Relaxed structures from a DFT study of a Si vacancy near the interface of pseudomorphic Si on Si0.75Ge0.25(001)

They can include metastable forms and reference structures, such as a clean host or a free molecule. Learned potentials proposed many of the starting structures, and made any amorphous part.

A periodic cell (Ge30Si209, charge -3, net moment 1 μB), relaxed in r2SCAN:
239
Lattice="12.287 0 0 0 12.287 0 0 0 32.6992" pbc="T T T"
Si 7.979 0.6 0.7
Si 11.66 1.865 0.708
Si 3.055 3.057 0.726
Si 6.732 4.322 0.701
Ge 10.428 5.517 0.73
Si 1.834 6.74 0.723
Si 5.512 7.995 0.717
Ge 9.197 9.215 0.725
Ge 0.625 10.399 0.705
Si 4.298 11.67 0.729
Ge 12.281 0.016 2.1
Si 3.673 1.22 2.093
Ge 7.359 2.458 2.092
Si 11.048 3.653 2.121
Si 2.407 4.887 2.074
Si 6.143 6.157 2.062
Si 9.82 7.367 2.128
Si 1.22 8.547 2.119
Si 4.885 9.821 2.094
Si 8.534 11.072 2.095
Ge 4.267 5.539 3.442
Si 7.963 6.763 3.44
Si 1.858 0.608 3.477
Si 5.5 1.806 3.466
Si 9.223 3.041 3.491
Si 0.581 4.305 3.47
Si 11.662 7.955 3.483
Si 3.048 9.208 3.466
Si 6.714 10.438 3.463
Ge 10.38 11.661 3.505
Si 3.618 7.375 4.841
Si 7.333 8.581 4.789
Si 11.038 9.78 4.833
Si 2.462 11.059 4.818
Si 6.12 12.277 4.836
Si 9.775 1.229 4.904
Ge 1.181 2.445 4.878
Ge 4.885 3.649 4.877
Ge 8.579 4.911 4.854
Si 12.255 6.121 4.865
Si 7.928 0.609 6.237
Si 1.809 6.731 6.218
Ge 5.503 7.939 6.202
Ge 9.181 9.141 6.21
Ge 0.594 10.445 6.206
Si 4.276 11.704 6.186
Si 11.593 1.835 6.281
Si 3.024 3.067 6.278
Si 6.738 4.279 6.259
Si 10.434 5.505 6.26
Si 12.247 0.003 7.622
Si 3.659 1.215 7.591
Si 7.343 2.443 7.602
Si 2.417 4.911 7.616
Si 6.098 6.089 7.622
Si 9.749 7.293 7.634
Si 1.182 8.564 7.566
Ge 4.897 9.86 7.587
Ge 8.557 11.024 7.644
Si 10.994 3.677 7.651
Si 1.815 0.62 8.95
Si 5.499 1.849 8.936
Si 9.132 3.072 9.023
Si 0.57 4.299 8.979
Si 4.265 5.474 8.98
Si 7.914 6.676 9.006
Ge 11.62 7.973 8.974
Ge 3.002 9.215 8.966
Si 6.712 10.364 9.049
Si 10.435 11.655 9.004
Ge 6.15 0.009 10.329
Si 9.797 1.211 10.324
Si 1.241 2.463 10.309
Si 4.909 3.643 10.342
Si 2.37 11.077 10.328
Si 8.405 4.865 10.434
Si 12.241 6.12 10.359
Ge 3.651 7.335 10.378
Si 10.998 9.818 10.389
Ge 7.24 8.46 10.484
Si 8.013 0.615 11.727
Ge 11.68 1.816 11.683
Si 3.05 3.103 11.679
Ge 10.333 5.55 11.697
Si 1.782 6.703 11.722
Si 0.582 10.416 11.714
Ge 4.237 11.692 11.703
Si 9.156 9.186 11.754
Si 6.541 4.373 11.896
Si 5.387 7.724 11.987
Si 7.405 2.483 13.017
Si 2.757 5.013 13.045
Si 3.666 1.283 13.06
Ge 11.133 3.726 13.107
Si 9.615 7.337 13.135
Si 1.221 8.578 13.054
Ge 4.887 9.792 13.094
Si 8.592 11.053 13.082
Si 0.013 12.25 13.082
Si 5.212 5.84 13.771
Si 1.865 0.601 14.411
Ge 5.571 1.864 14.435
Si 9.211 3.131 14.428
Si 0.831 4.369 14.351
Ge 11.592 7.991 14.404
Si 10.451 11.663 14.42
Si 7.69 6.671 14.457
Si 3.037 9.193 14.481
Si 6.777 10.43 14.462
Si 5.075 3.925 15.574
Si 3.906 7.297 15.586
Ge 9.844 1.258 15.785
Ge 1.312 2.502 15.767
Si 8.635 4.968 15.799
Ge 0.103 6.139 15.788
Si 7.411 8.591 15.808
Si 11.069 9.864 15.81
Si 2.471 11.068 15.785
Si 6.168 12.267 15.804
Si 3.248 3.198 17.022
Si 2.044 6.784 17.047
Si 6.808 4.316 17.133
Si 10.495 5.529 17.14
Si 5.546 8.031 17.128
Si 0.643 10.469 17.143
Si 4.321 11.686 17.141
Si 7.988 0.616 17.171
Si 11.725 1.88 17.156
Si 9.242 9.233 17.153
Si 3.757 1.311 18.423
Si 1.32 8.599 18.437
Si 0.042 0.029 18.496
Si 7.403 2.48 18.501
Si 11.1 3.706 18.509
Si 2.539 4.948 18.451
Si 6.186 6.175 18.471
Si 9.884 7.382 18.487
Si 4.945 9.852 18.504
Si 8.634 11.07 18.514
Si 1.909 0.67 19.804
Si 5.567 1.863 19.848
Si 0.684 4.328 19.817
Si 4.355 5.554 19.839
Si 8.028 6.776 19.835
Si 11.749 7.996 19.809
Si 3.108 9.241 19.848
Si 9.253 3.084 19.853
Si 6.788 10.462 19.859
Si 10.485 11.696 19.852
Si 6.176 0.02 21.206
Si 9.865 1.245 21.209
Si 1.274 2.485 21.185
Si 4.951 3.708 21.199
Si 8.635 4.932 21.197
Si 0.051 6.159 21.183
Si 3.724 7.391 21.197
Si 7.41 8.612 21.2
Si 11.112 9.836 21.179
Si 2.499 11.1 21.178
Si 11.715 1.865 22.547
Si 10.487 5.545 22.54
Si 9.261 9.227 22.542
Si 0.655 10.473 22.538
Si 8.019 0.63 22.56
Si 3.108 3.091 22.553
Si 6.793 4.314 22.556
Si 1.881 6.775 22.552
Si 5.564 7.999 22.555
Si 4.332 11.691 22.555
Si 0.028 0.017 23.905
Si 3.711 1.244 23.91
Si 7.4 2.47 23.914
Si 11.089 3.702 23.905
Si 2.484 4.929 23.91
Si 6.17 6.154 23.911
Si 9.863 7.383 23.902
Si 1.26 8.622 23.899
Si 4.942 9.842 23.907
Si 8.633 11.066 23.906
Si 1.867 0.628 25.265
Si 5.553 1.853 25.266
Si 9.243 3.083 25.264
Si 0.64 4.315 25.266
Si 4.325 5.539 25.266
Si 8.017 6.767 25.261
Si 11.701 8.003 25.259
Si 3.097 9.228 25.263
Si 6.785 10.452 25.262
Si 10.47 11.687 25.263
Si 6.16 0.004 26.62
Si 9.847 1.238 26.622
Si 1.244 2.468 26.622
Si 4.93 3.692 26.622
Si 8.617 4.92 26.62
Si 0.017 6.155 26.62
Si 3.701 7.38 26.618
Si 7.392 8.606 26.618
Si 11.076 9.839 26.619
Si 2.474 11.068 26.62
Si 7.998 0.62 27.976
Si 11.688 1.852 27.98
Si 3.087 3.079 27.979
Si 6.77 4.303 27.977
Si 10.457 5.533 27.975
Si 1.858 6.766 27.977
Si 5.544 7.989 27.971
Si 9.23 9.224 27.976
Si 0.63 10.451 27.976
Si 4.313 11.679 27.979
Si 0.009 0.004 29.333
Si 3.691 1.233 29.338
Si 7.371 2.456 29.337
Si 11.063 3.69 29.341
Si 2.463 4.92 29.333
Si 6.141 6.142 29.332
Si 9.829 7.372 29.329
Si 1.236 8.606 29.334
Si 4.922 9.827 29.327
Si 8.605 11.063 29.335
Si 1.847 0.615 30.695
Si 5.527 1.845 30.702
Si 9.211 3.069 30.692
Si 0.622 4.303 30.693
Si 4.298 5.531 30.699
Si 7.979 6.759 30.683
Si 11.673 7.981 30.68
Si 3.083 9.21 30.69
Si 6.756 10.447 30.688
Si 10.45 11.681 30.686
Si 8.566 4.908 32.033
Si 0.01 6.147 32.043
Si 7.337 8.591 32.036
Si 11.049 9.823 32.016
Si 2.489 11.059 32.038
Si 9.826 1.227 32.055
Si 1.223 2.456 32.053
Si 4.894 3.684 32.061
Si 3.675 7.368 32.064
Si 6.135 12.281 32.054

A periodic cell (Ge30Si209, charge -3, net moment 1 μB), relaxed in r2SCAN:
239
Lattice="12.287 0 0 0 12.287 0 0 0 32.6992" pbc="T T T"
Si 7.989 0.604 0.693
Si 11.671 1.872 0.698
Si 3.066 3.061 0.718
Si 6.741 4.327 0.697
Ge 10.439 5.526 0.721
Si 1.846 6.745 0.716
Si 5.521 7.998 0.714
Ge 9.205 9.219 0.72
Ge 0.635 10.404 0.697
Si 4.309 11.672 0.721
Ge 0.013 0.025 2.087
Si 3.695 1.226 2.079
Ge 7.378 2.465 2.082
Si 11.071 3.667 2.104
Si 2.429 4.895 2.062
Si 6.161 6.164 2.056
Si 9.838 7.376 2.12
Si 1.241 8.557 2.108
Si 4.901 9.828 2.087
Si 8.551 11.079 2.087
Ge 4.288 5.546 3.434
Si 7.983 6.772 3.432
Si 1.883 0.613 3.457
Si 5.521 1.813 3.454
Si 9.25 3.057 3.468
Si 0.608 4.314 3.453
Si 11.686 7.965 3.468
Si 3.067 9.218 3.459
Si 6.733 10.447 3.453
Ge 10.402 11.674 3.489
Si 6.145 0.001 4.823
Ge 8.611 4.921 4.84
Si 0.004 6.133 4.842
Si 3.646 7.386 4.829
Si 7.362 8.595 4.778
Si 11.072 9.797 4.813
Si 2.486 11.072 4.809
Si 9.812 1.254 4.877
Ge 1.222 2.453 4.853
Ge 4.915 3.657 4.865
Si 7.966 0.643 6.199
Si 11.644 1.838 6.248
Si 6.77 4.288 6.244
Si 10.478 5.514 6.231
Si 1.838 6.744 6.205
Ge 5.532 7.955 6.187
Ge 9.219 9.165 6.183
Ge 0.621 10.459 6.199
Si 4.301 11.719 6.175
Si 3.057 3.074 6.263
Si 12.285 0.022 7.615
Si 3.688 1.228 7.587
Si 7.374 2.453 7.59
Si 11.062 3.679 7.606
Si 2.451 4.92 7.594
Si 6.138 6.104 7.598
Si 9.813 7.316 7.59
Si 1.219 8.578 7.555
Ge 4.927 9.877 7.572
Ge 8.618 11.077 7.592
Si 5.527 1.861 8.937
Si 7.981 6.708 8.94
Si 1.848 0.631 8.952
Si 9.214 3.057 8.957
Si 0.617 4.303 8.964
Si 4.301 5.491 8.952
Ge 11.665 7.981 8.968
Ge 3.035 9.228 8.963
Si 6.773 10.445 8.969
Si 10.474 11.68 8.998
Ge 6.167 0.019 10.337
Si 9.822 1.227 10.332
Si 1.275 2.476 10.311
Si 4.915 3.664 10.326
Si 8.56 4.881 10.309
Si 0.037 6.129 10.349
Ge 7.364 8.57 10.338
Si 2.405 11.088 10.334
Ge 3.689 7.338 10.358
Si 11.058 9.842 10.375
Si 8.013 0.648 11.74
Ge 11.708 1.822 11.693
Si 3.07 3.118 11.706
Si 6.73 4.333 11.696
Ge 10.415 5.555 11.678
Si 9.212 9.232 11.724
Si 0.628 10.415 11.726
Ge 4.261 11.677 11.733
Si 1.854 6.679 11.752
Si 5.55 7.881 11.758
Si 3.661 1.282 13.076
Si 7.37 2.508 13.054
Ge 11.117 3.715 13.126
Si 2.74 4.978 13.132
Si 5.898 6.013 13.146
Si 9.732 7.38 13.084
Si 1.275 8.561 13.059
Ge 4.908 9.755 13.115
Si 8.596 11.071 13.08
Si 0.024 12.242 13.091
Si 1.871 0.561 14.434
Si 9.186 3.126 14.439
Si 0.8 4.336 14.38
Si 7.845 6.729 14.39
Ge 11.65 7.991 14.413
Si 10.449 11.662 14.426
Ge 5.479 2.016 14.485
Si 3.091 9.029 14.518
Si 6.766 10.472 14.466
Si 4.803 4.056 15.734
Si 6.114 0.046 15.792
Ge 9.808 1.246 15.797
Ge 1.276 2.458 15.803
Si 8.557 4.953 15.798
Ge 0.058 6.109 15.82
Si 3.788 7.069 15.758
Si 7.345 8.588 15.79
Si 11.046 9.848 15.812
Si 2.48 10.976 15.774
Si 6.701 4.329 17.135
Si 10.423 5.519 17.146
Si 5.492 7.972 17.138
Si 9.197 9.206 17.141
Si 0.622 10.445 17.148
Si 4.291 11.667 17.144
Si 7.94 0.615 17.173
Si 11.68 1.86 17.174
Si 3.149 3.127 17.16
Si 1.926 6.771 17.18
Si 0.005 0.003 18.504
Si 3.692 1.243 18.49
Si 7.349 2.486 18.494
Si 11.044 3.694 18.519
Si 2.452 4.915 18.538
Si 6.156 6.165 18.518
Si 9.834 7.372 18.503
Si 1.238 8.602 18.508
Si 4.917 9.825 18.496
Si 8.585 11.053 18.503
Si 10.439 11.672 19.849
Si 1.851 0.625 19.852
Si 5.527 1.845 19.86
Si 9.198 3.072 19.859
Si 0.604 4.307 19.873
Si 4.308 5.538 19.868
Si 7.993 6.768 19.869
Si 11.677 7.992 19.856
Si 3.075 9.228 19.86
Si 6.749 10.444 19.864
Si 6.146 0.006 21.215
Si 9.825 1.228 21.209
Si 1.223 2.459 21.215
Si 4.915 3.69 21.216
Si 8.601 4.918 21.217
Si 12.282 6.152 21.22
Si 3.686 7.381 21.216
Si 7.374 8.608 21.221
Si 11.054 9.833 21.211
Si 2.459 11.069 21.213
Si 7.987 0.616 22.57
Si 11.669 1.841 22.566
Si 3.069 3.077 22.566
Si 6.758 4.302 22.57
Si 10.442 5.533 22.572
Si 1.842 6.766 22.568
Si 5.529 7.992 22.57
Si 9.215 9.223 22.573
Si 0.613 10.45 22.563
Si 4.301 11.681 22.567
Si 12.285 0.001 23.922
Si 3.684 1.234 23.921
Si 7.375 2.459 23.923
Si 11.058 3.687 23.922
Si 2.455 4.919 23.92
Si 6.142 6.146 23.922
Si 9.827 7.376 23.924
Si 1.225 8.607 23.92
Si 4.915 9.836 23.921
Si 8.601 11.063 23.928
Si 1.842 0.619 25.274
Si 5.529 1.845 25.273
Si 9.216 3.073 25.277
Si 0.614 4.304 25.275
Si 4.299 5.531 25.273
Si 7.985 6.76 25.277
Si 11.671 7.99 25.276
Si 3.07 9.222 25.272
Si 6.756 10.447 25.278
Si 10.444 11.677 25.28
Si 6.14 0.002 26.63
Si 9.83 1.232 26.634
Si 1.228 2.462 26.63
Si 4.914 3.688 26.626
Si 8.598 4.914 26.63
Si 12.285 6.145 26.63
Si 3.683 7.376 26.623
Si 7.372 8.602 26.629
Si 11.057 9.832 26.631
Si 2.457 11.063 26.628
Si 7.983 0.616 27.983
Si 11.674 1.849 27.986
Si 3.074 3.075 27.982
Si 6.754 4.299 27.983
Si 10.441 5.527 27.982
Si 1.843 6.762 27.98
Si 5.527 7.985 27.977
Si 9.214 9.218 27.985
Si 0.616 10.448 27.981
Si 4.298 11.676 27.985
Si 0.004 0.004 29.336
Si 3.686 1.234 29.34
Si 7.366 2.455 29.34
Si 11.057 3.689 29.345
Si 2.459 4.92 29.334
Si 6.135 6.141 29.334
Si 9.823 7.369 29.333
Si 1.232 8.605 29.335
Si 4.916 9.827 29.33
Si 8.599 11.062 29.339
Si 1.845 0.616 30.694
Si 5.525 1.845 30.702
Si 9.209 3.069 30.692
Si 0.621 4.305 30.691
Si 4.296 5.531 30.698
Si 7.975 6.759 30.683
Si 11.671 7.982 30.677
Si 3.081 9.211 30.689
Si 6.753 10.445 30.688
Si 10.447 11.681 30.686
Si 1.231 2.461 32.047
Si 8.572 4.912 32.031
Si 0.019 6.154 32.038
Si 7.342 8.594 32.034
Si 11.055 9.826 32.013
Si 2.495 11.062 32.033
Si 9.832 1.23 32.052
Si 4.902 3.688 32.057
Si 3.683 7.372 32.06
Si 6.143 12.284 32.05

A periodic cell (Ge30Si209, charge -2), relaxed in r2SCAN:
239
Lattice="12.287 0 0 0 12.287 0 0 0 32.6992" pbc="T T T"
Si 7.98 0.599 0.7
Si 11.662 1.863 0.708
Si 3.056 3.056 0.726
Si 6.734 4.321 0.702
Ge 10.43 5.516 0.73
Si 1.836 6.739 0.722
Si 5.513 7.993 0.716
Ge 9.199 9.214 0.725
Ge 0.626 10.399 0.705
Si 4.299 11.668 0.728
Ge 12.283 0.014 2.1
Si 3.675 1.219 2.093
Ge 7.36 2.457 2.092
Si 11.05 3.652 2.12
Si 2.409 4.887 2.074
Si 6.145 6.157 2.062
Si 9.823 7.366 2.127
Si 1.222 8.547 2.117
Si 4.887 9.82 2.093
Si 8.536 11.071 2.094
Ge 4.269 5.538 3.443
Si 7.965 6.761 3.439
Si 1.859 0.607 3.477
Si 5.502 1.804 3.467
Si 9.224 3.04 3.49
Si 0.583 4.303 3.47
Si 11.665 7.954 3.482
Si 3.05 9.207 3.465
Si 6.716 10.437 3.463
Ge 10.382 11.659 3.504
Si 3.621 7.375 4.84
Si 7.335 8.58 4.789
Si 11.04 9.779 4.833
Si 2.464 11.057 4.818
Si 6.122 12.275 4.837
Si 9.777 1.228 4.904
Ge 1.183 2.444 4.879
Ge 4.887 3.648 4.877
Ge 8.582 4.91 4.853
Si 12.257 6.12 4.865
Si 7.93 0.608 6.237
Si 1.811 6.73 6.218
Ge 5.505 7.938 6.201
Ge 9.182 9.14 6.209
Ge 0.596 10.444 6.206
Si 4.277 11.702 6.186
Si 11.595 1.833 6.28
Si 3.026 3.066 6.278
Si 6.74 4.278 6.258
Si 10.437 5.504 6.259
Si 12.249 0.002 7.622
Si 3.661 1.214 7.591
Si 7.344 2.442 7.602
Si 2.418 4.91 7.616
Si 6.1 6.088 7.622
Si 9.752 7.293 7.633
Si 1.184 8.563 7.566
Ge 4.898 9.858 7.587
Ge 8.559 11.024 7.643
Si 10.996 3.676 7.651
Si 1.816 0.619 8.95
Si 5.501 1.848 8.936
Si 9.133 3.071 9.023
Si 0.572 4.298 8.979
Si 4.267 5.474 8.98
Si 7.916 6.675 9.005
Ge 11.621 7.972 8.974
Ge 3.004 9.214 8.966
Si 6.713 10.363 9.048
Si 10.437 11.654 9.003
Ge 6.151 0.008 10.329
Si 9.799 1.21 10.324
Si 1.243 2.462 10.309
Si 4.91 3.642 10.342
Si 2.371 11.077 10.328
Si 8.407 4.865 10.433
Si 12.242 6.12 10.36
Ge 3.652 7.334 10.377
Si 10.999 9.818 10.389
Ge 7.241 8.46 10.484
Si 8.013 0.614 11.727
Ge 11.681 1.816 11.683
Si 3.052 3.102 11.678
Ge 10.334 5.55 11.697
Si 1.783 6.703 11.722
Si 0.582 10.416 11.714
Ge 4.238 11.691 11.703
Si 9.156 9.186 11.754
Si 6.542 4.373 11.895
Si 5.387 7.724 11.986
Si 7.405 2.483 13.017
Si 2.759 5.013 13.045
Si 3.667 1.282 13.06
Ge 11.134 3.726 13.106
Si 9.614 7.336 13.134
Si 1.22 8.578 13.055
Ge 4.887 9.792 13.094
Si 8.592 11.053 13.082
Si 0.013 12.25 13.082
Si 5.212 5.84 13.771
Si 1.865 0.602 14.411
Ge 5.57 1.865 14.435
Si 9.211 3.131 14.428
Si 0.832 4.37 14.352
Ge 11.591 7.991 14.405
Si 10.45 11.664 14.42
Si 7.689 6.671 14.457
Si 3.035 9.194 14.482
Si 6.776 10.431 14.462
Si 5.074 3.926 15.574
Si 3.905 7.298 15.586
Ge 9.843 1.258 15.785
Ge 1.312 2.502 15.768
Si 8.634 4.968 15.799
Ge 0.102 6.14 15.788
Si 7.409 8.591 15.809
Si 11.067 9.864 15.81
Si 2.47 11.069 15.785
Si 6.168 12.268 15.804
Si 3.247 3.199 17.023
Si 2.043 6.785 17.047
Si 6.807 4.317 17.133
Si 10.493 5.53 17.14
Si 5.544 8.032 17.129
Si 0.642 10.47 17.143
Si 4.319 11.687 17.141
Si 7.987 0.617 17.171
Si 11.724 1.881 17.156
Si 9.241 9.233 17.153
Si 3.756 1.312 18.424
Si 1.319 8.6 18.437
Si 0.04 0.03 18.497
Si 7.401 2.481 18.501
Si 11.098 3.707 18.509
Si 2.537 4.949 18.451
Si 6.184 6.176 18.472
Si 9.883 7.383 18.487
Si 4.943 9.853 18.505
Si 8.632 11.071 18.514
Si 1.907 0.671 19.804
Si 5.565 1.864 19.848
Si 0.682 4.329 19.817
Si 4.353 5.555 19.84
Si 8.025 6.777 19.836
Si 11.747 7.996 19.809
Si 3.106 9.242 19.849
Si 9.251 3.085 19.852
Si 6.786 10.463 19.859
Si 10.482 11.697 19.852
Si 6.174 0.021 21.207
Si 9.863 1.246 21.21
Si 1.272 2.486 21.185
Si 4.949 3.709 21.2
Si 8.633 4.933 21.197
Si 0.05 6.161 21.183
Si 3.721 7.392 21.197
Si 7.408 8.613 21.2
Si 11.11 9.838 21.179
Si 2.497 11.101 21.179
Si 11.713 1.865 22.547
Si 10.485 5.546 22.54
Si 9.259 9.228 22.542
Si 0.653 10.474 22.539
Si 8.017 0.63 22.56
Si 3.105 3.092 22.554
Si 6.791 4.315 22.556
Si 1.879 6.776 22.552
Si 5.562 8 22.555
Si 4.329 11.692 22.555
Si 0.026 0.018 23.906
Si 3.709 1.245 23.91
Si 7.398 2.471 23.914
Si 11.088 3.703 23.905
Si 2.482 4.931 23.91
Si 6.169 6.155 23.911
Si 9.861 7.384 23.902
Si 1.258 8.623 23.9
Si 4.94 9.843 23.908
Si 8.632 11.067 23.906
Si 1.865 0.628 25.266
Si 5.551 1.853 25.266
Si 9.242 3.084 25.264
Si 0.638 4.315 25.266
Si 4.324 5.539 25.266
Si 8.015 6.767 25.261
Si 11.699 8.003 25.259
Si 3.095 9.228 25.263
Si 6.783 10.452 25.261
Si 10.469 11.687 25.264
Si 6.159 0.005 26.62
Si 9.846 1.239 26.624
Si 1.243 2.469 26.623
Si 4.929 3.693 26.622
Si 8.617 4.921 26.621
Si 0.016 6.156 26.62
Si 3.7 7.381 26.618
Si 7.391 8.607 26.618
Si 11.075 9.84 26.62
Si 2.473 11.069 26.62
Si 7.996 0.62 27.977
Si 11.687 1.852 27.981
Si 3.086 3.079 27.979
Si 6.769 4.303 27.978
Si 10.456 5.534 27.976
Si 1.857 6.766 27.977
Si 5.544 7.989 27.97
Si 9.229 9.223 27.977
Si 0.63 10.451 27.976
Si 4.313 11.678 27.978
Si 0.01 0.004 29.333
Si 3.691 1.233 29.337
Si 7.371 2.457 29.337
Si 11.063 3.691 29.341
Si 2.463 4.92 29.333
Si 6.141 6.143 29.331
Si 9.83 7.372 29.329
Si 1.237 8.606 29.334
Si 4.923 9.827 29.326
Si 8.605 11.064 29.335
Si 1.847 0.614 30.695
Si 5.527 1.844 30.702
Si 9.212 3.068 30.692
Si 0.623 4.303 30.692
Si 4.298 5.531 30.698
Si 7.979 6.759 30.683
Si 11.673 7.981 30.679
Si 3.084 9.21 30.689
Si 6.756 10.446 30.688
Si 10.45 11.68 30.686
Si 8.568 4.908 32.034
Si 0.011 6.148 32.043
Si 7.338 8.591 32.037
Si 11.05 9.822 32.017
Si 2.489 11.058 32.038
Si 9.827 1.226 32.055
Si 1.224 2.456 32.053
Si 4.895 3.684 32.061
Si 3.677 7.368 32.063
Si 6.136 12.281 32.055

A periodic cell (Ge30Si209, charge -2), relaxed in r2SCAN:
239
Lattice="12.287 0 0 0 12.287 0 0 0 32.6992" pbc="T T T"
Si 7.997 0.609 0.702
Si 11.679 1.874 0.704
Si 3.074 3.064 0.721
Si 6.753 4.332 0.704
Ge 10.45 5.533 0.729
Si 1.855 6.75 0.72
Si 5.531 8.001 0.721
Ge 9.215 9.225 0.729
Ge 0.643 10.408 0.703
Si 4.319 11.673 0.729
Ge 0.029 0.032 2.095
Si 3.709 1.232 2.086
Ge 7.396 2.474 2.093
Si 11.088 3.674 2.111
Si 2.447 4.902 2.068
Si 6.183 6.172 2.068
Si 9.86 7.387 2.133
Si 1.259 8.564 2.116
Si 4.922 9.833 2.1
Si 8.568 11.089 2.1
Ge 4.308 5.554 3.443
Si 8.01 6.78 3.449
Si 1.899 0.622 3.469
Si 5.538 1.822 3.461
Si 9.271 3.07 3.482
Si 0.628 4.322 3.46
Si 11.71 7.981 3.487
Si 3.087 9.225 3.47
Si 6.757 10.451 3.472
Ge 10.423 11.686 3.503
Si 6.168 0.015 4.834
Si 3.674 7.394 4.842
Si 7.401 8.602 4.804
Si 11.105 9.82 4.838
Si 2.51 11.084 4.821
Si 9.845 1.272 4.895
Ge 1.25 2.468 4.865
Ge 4.941 3.668 4.876
Ge 8.647 4.933 4.863
Si 0.035 6.143 4.855
Si 7.991 0.66 6.204
Si 1.869 6.753 6.219
Ge 5.563 7.963 6.203
Ge 9.267 9.169 6.218
Ge 0.654 10.491 6.233
Si 4.323 11.733 6.186
Si 11.679 1.863 6.274
Si 3.085 3.091 6.278
Si 6.798 4.301 6.257
Si 10.522 5.523 6.259
Si 3.719 1.247 7.601
Si 7.409 2.47 7.601
Si 2.49 4.935 7.62
Si 6.17 6.113 7.62
Si 9.881 7.318 7.637
Si 1.246 8.589 7.565
Ge 4.953 9.89 7.578
Ge 8.653 11.101 7.595
Si 0.053 0.072 7.66
Si 11.123 3.703 7.652
Si 5.558 1.879 8.942
Si 1.903 0.708 9.023
Si 9.254 3.071 8.968
Si 0.686 4.33 9.034
Si 4.336 5.503 8.982
Si 8.026 6.713 8.953
Ge 11.748 7.964 9.039
Ge 3.056 9.239 8.962
Si 6.804 10.464 8.964
Si 10.508 11.707 9.001
Ge 6.198 0.034 10.333
Si 9.878 1.253 10.345
Si 8.631 4.895 10.328
Ge 7.402 8.592 10.325
Si 2.422 11.102 10.324
Si 1.404 2.573 10.448
Si 4.947 3.665 10.351
Ge 3.691 7.356 10.374
Si 11.079 9.861 10.366
Si 0.189 6.138 10.48
Si 8.055 0.652 11.729
Ge 11.766 1.869 11.713
Si 6.784 4.32 11.679
Ge 10.492 5.566 11.698
Si 5.571 7.917 11.714
Si 9.237 9.243 11.713
Si 0.624 10.457 11.708
Ge 4.279 11.675 11.706
Si 3.213 3.278 11.92
Si 2.038 6.649 11.968
Si 1.237 8.603 13.024
Si 3.686 1.264 13.052
Si 7.429 2.502 13.051
Si 5.867 6.013 13.056
Si 9.719 7.377 13.066
Ge 4.9 9.763 13.095
Si 8.605 11.069 13.072
Si 0.029 12.267 13.09
Ge 11.244 3.765 13.167
Si 3.369 5.22 13.774
Si 1.866 0.607 14.426
Ge 5.545 1.848 14.447
Si 9.252 3.132 14.431
Si 7.809 6.7 14.356
Ge 11.626 7.994 14.404
Si 6.769 10.431 14.441
Si 10.449 11.664 14.419
Si 0.968 4.414 14.45
Si 3.002 9.178 14.47
Si 4.689 3.792 15.583
Si 3.534 7.166 15.577
Ge 9.787 1.232 15.794
Ge 1.212 2.458 15.815
Si 8.508 4.927 15.764
Ge 12.26 6.101 15.827
Si 7.307 8.545 15.754
Si 11.012 9.841 15.801
Si 2.43 11.049 15.784
Si 6.124 12.243 15.802
Si 6.589 4.306 17.009
Si 5.39 7.89 16.999
Si 10.345 5.509 17.144
Si 9.152 9.186 17.121
Si 0.579 10.445 17.144
Si 4.264 11.647 17.142
Si 7.921 0.59 17.167
Si 11.636 1.837 17.183
Si 3.094 3.051 17.159
Si 1.832 6.777 17.165
Si 7.275 2.483 18.43
Si 6.074 6.127 18.432
Si 4.854 9.753 18.427
Si 3.666 1.208 18.507
Si 10.996 3.684 18.504
Si 2.426 4.902 18.489
Si 9.781 7.362 18.493
Si 1.196 8.604 18.507
Si 8.553 11.027 18.494
Si 12.249 12.274 18.512
Si 9.133 3.065 19.816
Si 0.575 4.298 19.839
Si 4.264 5.519 19.839
Si 7.918 6.744 19.814
Si 11.632 7.978 19.844
Si 3.039 9.209 19.849
Si 6.693 10.396 19.813
Si 10.399 11.648 19.849
Si 1.814 0.602 19.853
Si 5.498 1.829 19.851
Si 9.773 1.221 21.179
Si 1.19 2.453 21.195
Si 4.882 3.678 21.198
Si 8.549 4.909 21.182
Si 12.253 6.137 21.198
Si 3.654 7.361 21.199
Si 7.325 8.58 21.19
Si 11.02 9.814 21.208
Si 2.432 11.05 21.207
Si 6.111 12.257 21.181
Si 7.949 0.589 22.546
Si 11.627 1.835 22.538
Si 10.402 5.519 22.54
Si 3.037 3.067 22.551
Si 6.723 4.29 22.555
Si 1.811 6.751 22.554
Si 5.494 7.976 22.558
Si 9.173 9.198 22.551
Si 0.584 10.432 22.555
Si 4.274 11.667 22.556
Si 3.661 1.226 23.907
Si 7.344 2.442 23.901
Si 11.026 3.679 23.9
Si 2.43 4.91 23.909
Si 6.117 6.135 23.913
Si 9.8 7.359 23.906
Si 1.203 8.594 23.913
Si 4.891 9.824 23.911
Si 8.574 11.044 23.91
Si 12.255 12.283 23.901
Si 1.816 0.612 25.259
Si 5.506 1.837 25.264
Si 9.189 3.059 25.259
Si 0.586 4.295 25.26
Si 4.276 5.522 25.266
Si 7.964 6.747 25.267
Si 11.646 7.977 25.263
Si 3.049 9.212 25.265
Si 6.734 10.436 25.268
Si 10.421 11.664 25.264
Si 9.814 1.223 26.622
Si 1.211 2.457 26.619
Si 4.899 3.681 26.62
Si 8.582 4.903 26.62
Si 12.268 6.138 26.621
Si 3.67 7.37 26.619
Si 7.359 8.594 26.622
Si 11.043 9.824 26.621
Si 2.44 11.06 26.618
Si 6.125 12.283 26.622
Si 7.971 0.611 27.978
Si 11.661 1.842 27.979
Si 3.059 3.07 27.976
Si 6.742 4.293 27.98
Si 10.427 5.519 27.976
Si 1.83 6.756 27.974
Si 5.517 7.98 27.973
Si 9.203 9.213 27.979
Si 0.604 10.441 27.975
Si 4.284 11.672 27.978
Si 0 0 29.332
Si 3.68 1.232 29.337
Si 7.362 2.453 29.338
Si 11.052 3.685 29.341
Si 2.454 4.918 29.331
Si 6.131 6.14 29.333
Si 9.819 7.367 29.329
Si 1.228 8.603 29.332
Si 4.912 9.826 29.326
Si 8.595 11.06 29.336
Si 1.843 0.614 30.694
Si 5.523 1.844 30.702
Si 9.207 3.069 30.694
Si 0.619 4.304 30.69
Si 4.294 5.531 30.698
Si 7.975 6.759 30.684
Si 11.669 7.981 30.677
Si 3.081 9.21 30.689
Si 6.751 10.446 30.689
Si 10.446 11.68 30.686
Si 1.236 2.462 32.049
Si 8.581 4.917 32.036
Si 0.025 6.157 32.04
Si 7.35 8.598 32.04
Si 11.061 9.828 32.017
Si 2.502 11.063 32.037
Si 6.149 0 32.056
Si 9.838 1.231 32.055
Si 4.909 3.691 32.061
Si 3.691 7.375 32.063
